With a mean-field microkinetic model on RPBE//rev-vdW-DF2 (worse than guessing on published processes), we obtain for thermal ALD of MoSi2 on Si-terminated hexagonal MoSi2(10-11) from Mo(N(CH3)2)4, then SiCl4, then H2 (doses: 10 Pa for 2 s then 100 Pa for 10 s then 100 Pa for 10 s, with 5 s purges) (remark: this model missed its lab check; growth from the precursor alone may be false; the model has no sink for the precursor's carbon, so any that stays limits growth; saturation is unsure, as dense layers rebuild the surface; no growth of MoSi2; that may be false, as this functional puts deposition too far uphill) a net Mo deposition per ALD cycle at 100 °C of 0.00 atoms/nm², a net Si deposition per ALD cycle at 100 °C of 0.00 atoms/nm², a net Mo deposition per ALD cycle at 200 °C of 0.00 atoms/nm², a net Si deposition per ALD cycle at 200 °C of 0.00 atoms/nm², a net Mo deposition per ALD cycle at 300 °C of 0.00 atoms/nm² and a net Si deposition per ALD cycle at 300 °C of 0.00 atoms/nm².